r2SCAN meta-GGA gives ZnNi4O5 (C2/m) a maximum local magnetic moment of 1.59 μB, a magnetic polarization J of 0.00 T and a FM stabilisation energy against the most favourable competing order of -124 meV per magnetic atom.
r2SCAN meta-GGA predicts that Cr5Se6S2 (P-3m1) has a maximum local magnetic moment of 2.80 μB, a magnetic polarization J of 0.37 T, a Fermi-level spin polarization magnitude of 74 % and a FM stabilisation energy against the most favourable competing order of -12 meV per magnetic atom.
r2SCAN meta-GGA gives IrMn<sub>3</sub>Hf<sub>2</sub> (R-3m) (remark: the magnetic order is undecided) a maximum local magnetic moment of 3.09 μB, a magnetic polarization J of 0.00 T, a Fermi-level spin polarization magnitude of 0.00 % and a FM stabilisation energy against the most favourable competing order of -54 meV per magnetic atom.
r2SCAN meta-GGA gives D019 GaMn<sub>3</sub> (P6<sub>3</sub>/mmc) a maximum local magnetic moment of 3.76 μB, a magnetic polarization J of 0.77 T, a Fermi-level spin polarization magnitude of 5 % and a FM stabilisation energy against the most favourable competing order of -94 meV per magnetic atom. When it is measured, the ordered moment is 2.4 μB (D0_19, for Mn). When GaMn3 (D0_19, P63/mmc) is measured, the saturation magnetisation is 0.0591 T (300 K, sputtered film on Ru (0001)).
r2SCAN+U predicts that CuMn2(PO4)2 (P-1) has a maximum local magnetic moment of 4.20 μB, a magnetic polarization J of 0.68 T and a FM stabilisation energy against the most favourable competing order of -23 meV per magnetic atom.
r2SCAN meta-GGA gives MgMn2SnO6 (R3) a maximum local magnetic moment of 3.90 μB, a magnetic polarization J of 0.87 T and a FM stabilisation energy against the most favourable competing order of 7 meV per magnetic atom.
r2SCAN meta-GGA gives InMgDy<sub>3</sub> (Cmcm) (remark: 4f moments left out; the magnetic order is undecided) a maximum local magnetic moment of 0.29 μB, a magnetic polarization J of 0.00 T, a Fermi-level spin polarization magnitude of 0.00 % and a FM stabilisation energy against the most favourable competing order of -3 meV per magnetic atom.
r2SCAN meta-GGA gives NiZr<sub>2</sub> (I4/mmm) a maximum local magnetic moment of 0.33 μB, a magnetic polarization J of 0.00 T, a Fermi-level spin polarization magnitude of 0.00 % and a FM stabilisation energy against the most favourable competing order of -6 meV per magnetic atom.
r2SCAN meta-GGA predicts that Ir<sub>2</sub>PdF<sub>9</sub> (P-1) has a maximum local magnetic moment of 1.31 μB, a magnetic polarization J of 0.00 T and a FM stabilisation energy against the most favourable competing order of -10 meV per magnetic atom.
r2SCAN+U predicts that Ta<sub>2</sub>Cu<sub>3</sub>O<sub>8</sub> (P-1) has a maximum local magnetic moment of 0.72 μB, a magnetic polarization J of 0.00 T and a FM stabilisation energy against the most favourable competing order of -6 meV per magnetic atom.
r2SCAN+U predicts that elpasolite CrNaK<sub>2</sub>F<sub>6</sub> (remark: the magnetic order is undecided) has a maximum local magnetic moment of 2.40 μB, a magnetic polarization J of 0.25 T and a FM stabilisation energy against the most favourable competing order of 0.0 meV per magnetic atom.
r2SCAN meta-GGA predicts that double perovskite IrLa<sub>2</sub>LiO<sub>6</sub> has a maximum local magnetic moment of 0.80 μB, a magnetic polarization J of 0.00 T and a FM stabilisation energy against the most favourable competing order of -2 meV per magnetic atom.
r2SCAN+U predicts that MnTi2F9 (P-3m1) (remark: the magnetic order is undecided) has a maximum local magnetic moment of 4.24 μB, a magnetic polarization J of 0.38 T, a Fermi-level spin polarization magnitude of 100 % and a FM stabilisation energy against the most favourable competing order of 1 meV per magnetic atom.
r2SCAN meta-GGA gives Ba3ZnIn (Pmc21) (remark: the magnetic order is undecided) a maximum local magnetic moment of 0.07 μB, a magnetic polarization J of 0.01 T and a Fermi-level spin polarization magnitude of 8 %.
r2SCAN meta-GGA predicts that Mg2InCr3S8 (R-3m) has a maximum local magnetic moment of 2.79 μB, a magnetic polarization J of 0.00 T and a FM stabilisation energy against the most favourable competing order of -7 meV per magnetic atom.
r2SCAN+U gives V<sub>4</sub>Ni<sub>2</sub>O<sub>9</sub> (P1) a maximum local magnetic moment of 1.66 μB, a magnetic polarization J of 0.16 T and a FM stabilisation energy against the most favourable competing order of -20 meV per magnetic atom.
r2SCAN meta-GGA predicts that Ti<sub>2</sub>CuO<sub>5</sub> (C2/c) has a maximum local magnetic moment of 0.65 μB, a magnetic polarization J of 0.00 T and a FM stabilisation energy against the most favourable competing order of -21 meV per magnetic atom.
r2SCAN meta-GGA gives Sc<sub>2</sub>Y (R-3m) a maximum local magnetic moment of 0.38 μB, a magnetic polarization J of 0.00 T, a Fermi-level spin polarization magnitude of 0.00 % and a FM stabilisation energy against the most favourable competing order of -26 meV per magnetic atom.
r2SCAN meta-GGA gives Ni<sub>21</sub>Ge<sub>2</sub>B<sub>6</sub> (Fm-3m) a maximum local magnetic moment of 0.59 μB, a magnetic polarization J of 0.06 T, a Fermi-level spin polarization magnitude of 15 % and a FM stabilisation energy against the most favourable competing order of 31 meV per magnetic atom.
r2SCAN+rVV10 predicts that Zr6BI12 (R-3) (remark: the magnetic order is undecided) has a maximum local magnetic moment of 0.05 μB, a magnetic polarization J of 0.02 T and a Fermi-level spin polarization magnitude of 0.00 %.
r2SCAN meta-GGA predicts that Pd<sub>4</sub>Yb<sub>3</sub>Ge<sub>4</sub> (Immm) (remark: the magnetic order is undecided) has a maximum local magnetic moment of 0.34 μB, a magnetic polarization J of 0.04 T, a Fermi-level spin polarization magnitude of 42 % and a FM stabilisation energy against the most favourable competing order of 0.0 meV per magnetic atom.
r2SCAN+U predicts that Li<sub>5</sub>Ni<sub>2</sub>P<sub>3</sub>O<sub>12</sub> (P-1) has a maximum local magnetic moment of 1.74 μB, a magnetic polarization J of 0.00 T and a FM stabilisation energy against the most favourable competing order of -1 meV per magnetic atom.
r2SCAN meta-GGA gives cubic Mo<sub>4</sub>GaS<sub>8</sub> (remark: the magnetic order is undecided) a maximum local magnetic moment of 0.18 μB, a magnetic polarization J of 0.05 T and a FM stabilisation energy against the most favourable competing order of 1 meV per magnetic atom.
r2SCAN+U gives V<sub>5</sub>Li<sub>7</sub>O<sub>12</sub> (C2/m) a maximum local magnetic moment of 1.46 μB, a magnetic polarization J of 0.00 T and a FM stabilisation energy against the most favourable competing order of -37 meV per magnetic atom.